Calculated properties

triclinic CdAgCuGeSe2Te2 [#1], uniaxially strained by -1% along [010] | r2SCAN0 | computed band gap: 1.47 eV